Simulation summary

Ca3Ti2O6 [C2/m, monoclinic] by r2SCAN+U → net magnetic moment 0.00 μB/atom
SrAl2Sb2O7 [R32, rhombohedral] by r2SCAN → net magnetic moment 0.00 μB/atom
Fe7O11 [C2/c, monoclinic] by r2SCAN+U → net magnetic moment 0.00 μB/atom
Pt4Ga7 [Fd-3m, cubic] by r2SCAN → net magnetic moment 0.00 μB/atom
Ti2Co2NiCuIn2 [P4/nmm, tetragonal] by PBEsol (remark: the magnetic order is undecided) → net magnetic moment 0.23 μB/atom
MgMnO2 [I-42d, tetragonal] by r2SCAN+U → net magnetic moment 0.00 μB/atom
HoCdMnScO6 [F-43m, cubic] by r2SCAN+U (remark: 4f moments left out) → net magnetic moment 0.00 μB/atom
YMnInO5 [C2/m, monoclinic] by r2SCAN+U (remark: the magnetic order is undecided) → net magnetic moment 0.38 μB/atom
SrSn2Se5 [Pna21, orthorhombic] by r2SCAN+rVV10 → net magnetic moment 0.00 μB/atom
V6NiSn [Pm-3, cubic] by r2SCAN → net magnetic moment 0.48 μB/atom
Zr5P10O28F14 [C2/m, monoclinic] by r2SCAN+rVV10 → net magnetic moment 0.00 μB/atom
GdFe5Al4 [Pmmm, orthorhombic] by r2SCAN → net magnetic moment 0.44 μB/atom
Sr4Ca4Ti3Ge5O24 [I41/a, tetragonal] by r2SCAN → net magnetic moment 0.00 μB/atom
RuIrSn6 [P-1, triclinic] by r2SCAN → net magnetic moment 0.00 μB/atom
Ce2Fe3Ni [R-3m, rhombohedral] by r2SCAN+rVV10 → net magnetic moment 0.00 μB/atom
MgNi3Mn2O8 [Imm2, orthorhombic] by r2SCAN+U → net magnetic moment 0.00 μB/atom